Computed values

formula & symmetry & case & theory & work function [eV] & experimental value \\
\hline
RuMn2Ti3Si3 & Amm2 & (010) slab, outermost layer TiRuSi, subsurface Mn & DFT (r2SCAN) & 4.5 & - \\
GaTa2C MAX phase & P63/mmc & (10-10) slab, outermost layer 2 C, subsurface Ta2Ga & DFT (r2SCAN) & 5.0 & - \\
Ga6CoLa2 & Fm-3m & (111) slab, outermost layer 3 Ga, subsurface La & DFT (r2SCAN) & 3.7 & - \\
Cu2BaSi & R-3m & (10-11) slab, outermost layer a half-occupied layer of Si, subsurface Cu & DFT (r2SCAN) & 3.5 & - \\
Al4Pt4Ba3 & Cmcm & (001) slab, outermost layer a half-occupied layer of Ba, subsurface Pt & DFT (r2SCAN) & 2.2 & - \\
AgSc3N & I4/mcm & (110) slab, outermost layer Sc, subsurface Sc2N2 & DFT (r2SCAN) & 3.1 & - \\
Ca4SrBa4 & I4/mmm & (100) slab, outermost layer Ba2Sr, subsurface 2 Ca & DFT (r2SCAN) & 2.4 & - \\
Bi2Ti6As & P-62m & (11-20) slab, outermost layer 2 Ti, subsurface Bi2As & DFT (r2SCAN) & 3.2 & - \\
triclinic Mo6EuS8 & - & (010) slab, outermost layer Eu, subsurface S & DFT (r2SCAN) & 2.6 & - \\
CaRh2Sn2 & P4/nmm & (001) surface, ending in half a plane of Ca over Rh & DFT (r2SCAN) & 3.2 & - \\
CrNdOSe2 & C2/m & (100) slab, outermost layer a half-occupied layer of Se, subsurface O & DFT (r2SCAN) & 4.2 & - \\
Mo2Ir3B5 & Imm2 & (010) surface, ending in half a plane of IrB over Ir & DFT (r2SCAN) & 4.9 & - \\
InNiTh & P-62m & (0001) slab, outermost layer Th3Ni, subsurface Ni2In3 & DFT (r2SCAN) & 3.2 & - \\
A15 trichromium silicide & - & (111) slab, outermost layer Si, subsurface 3 Cr & DFT (r2SCAN) & 4.5 & Cr3Si (phase not stated): work function 3.23 eV (1400 K, thermionic emission) \\
γ-brass Zn8Au5 & - & (100) slab, outermost layer a half-occupied layer of Zn, subsurface 2 Zn and 4 Au & DFT (r2SCAN) & 4.5 & - \\
CsCl-type cobalt monosilicide & - & (111) slab, outermost layer a half-occupied layer of Si, subsurface Co & DFT (r2SCAN) & 4.8 & CoSi (P213): work function 4.87 eV (polycrystal) \\
SnCdCuAgSe4 & I-4 & (001) slab, outermost layer a half-occupied layer of Se, subsurface AgCd & r2SCAN+rVV10 & 4.1 & - \\
Ga5AuSc3 & P-62m & (10-10) slab, outermost layer ScAuGa, subsurface Ga & DFT (r2SCAN) & 3.8 & - \\
CuZrHfSi4 & Cmcm & (010) slab, outermost layer Si, subsurface Hf & DFT (r2SCAN) & 4.2 & - \\
Co3InN & Pm-3m & (111) surface, ending in N over Co3In & DFT (r2SCAN) & 5.1 & - \\
ZrLa3Sb5 & P63/mcm & (0001) slab, outermost layer ZrSb (out of ZrSb2), subsurface La3Sb3 & r2SCAN+rVV10 & 3.3 & - \\
Mo3VZr2 & R-3m & (01-12) slab, outermost layer a half-occupied layer of VMo, subsurface Zr & DFT (r2SCAN) & 3.7 & - \\
Cu2CaGe2 & I4/mmm & (001) slab, outermost layer Ge, subsurface 2 Cu & DFT (r2SCAN) & 4.6 & - \\
Pd2Mg5 & P63/mmc & (10-11) slab, outermost layer Mg, subsurface 2 Pd & DFT (r2SCAN) & 3.6 & - \\
PrPd2Si2 & I4/mmm & (101) surface, ending in Pr over Pd & DFT (r2SCAN) & 2.2 & - \\
Pd3Te2 & Cmcm & (130) slab, outermost layer Pd, subsurface Te & DFT (r2SCAN) & 4.8 & - \\
Ca3Ni4In4 & I-43m & (100) surface, ending in 3 Ca over 2 Ni & DFT (r2SCAN) & 2.9 & - \\
ordered W0.75Mo0.25 & P2/m & (001) slab, outermost layer W, subsurface W and W & DFT (r2SCAN) & 4.3 & - \\
BaRh2 & Fd-3m & (100) surface, ending in half a plane of Ba over 2 Rh & DFT (r2SCAN) & 2.5 & - \\
NiHoSi2 & Cmcm & (131) slab, outermost layer Ni, subsurface Si & DFT (r2SCAN) & 4.1 & - \\
W2NiP3 & C2/m & (001) surface, ending in half a plane of P over W & DFT (r2SCAN) & 5.2 & - \\
Cu3AsS4 & I-42m & (110) slab, outermost layer CuAsS2, subsurface Cu2S2 & DFT (r2SCAN) & 5.6 & - \\